Calculated properties

Ni2NbSn (Fm-3m), (111) surface, ending in Sn over Ni
functional: DFT-r2SCAN
work function: 4.55 eV

gamma-Si3N4 (Fd-3m), interstitial N, in the growth that favours it most
functional: r2SCAN with HSE06 band edges
remark: further charges may be stable
formation energy with Fermi level at valence band top (charge +3): 2.83 eV
formation energy with Fermi level at valence band top (charge +2): 4.61 eV
formation energy with Fermi level at valence band top (charge +1): 5.75 eV
formation energy with Fermi level at valence band top (charge 0): 7.67 eV
formation energy with Fermi level at valence band top (charge -1): 10.28 eV

MgCrO4 (magnesium chromate) (C2/m), (010) surface plane, top layer 2 O (out of 6 O), then Mg, Cr, 4 O (out of 6 O) and Mg2Cr2O4
functional: DFT-r2SCAN
outer atoms move out from slab middle (O): 0.07 Å

La3CuSiS7 (P63), Mg on Cu's site, in the growth that favours it most
functional: r2SCAN with HSE06 band edges
formation energy with Fermi level in mid gap: 0.23 eV

AgCrHfS4(110) surface (Imma), top layer half a layer of Ag, then S
functional: DFT-r2SCAN
surface energy: 0.63 J/m²

Mn3Ag0.5Cu0.5N (Pm-3m), substitutionally disordered alloy
functional: DFT-r2SCAN
mean sizes of spin moments in atomic spheres (Mn): 3.24 μB
mean sizes of spin moments in atomic spheres (N): 0.06 μB

Mg2SnGeN4 (Pmn21), neutral N vacancy defect (Vac_N), site 4b at 0.23 0.82 0.11, N-rich
functional: DFT-r2SCAN
unrelaxed formation energy: 2.86 eV
change of net moment: 1 μB

RbNaZn2P2 (P-3m1), Na vacancy defect (Vac_Na), in the growth that favours it most
functional: r2SCAN with HSE06 band edges
formation energy with Fermi level at valence band top (charge 0): 1.44 eV
formation energy with Fermi level at valence band top (charge -1): 1.48 eV